crystal, space group, system, functional, remark, result, experiment
CdPt3O4, No. 223, -, PBEsol, -, magnetization M 0.00 μB per atom, -
divanadium pentoxide, No. 129, -, r²SCAN, -, theoretical energy band gap 1.34 eV, V2O5 (Pmmn): band gap 2.34 eV
lithium vanadium disulfide, No. 186, -, HSE06, -, theoretical direct gap Eg^dir 1.49 eV, -
BeGa2SnAs4, No. 82, carriers: electrons, "PBEsol, with HSE06's band energies", not converged, "mobility of electrons along the most favourable axis, calculated with full matrix elements 2400 cm²/(V s); basal-plane electron mobility (tetragonal, trigonal or hexagonal crystal) 2400 cm²/(V s); μe ∥ c in a uniaxial crystal 2300 cm²/(V s); electron weighted mobility μw (mobility × DOS mass^(3/2)) 310 cm²/(V s); momentum relaxation time τm of electrons 220 fs", -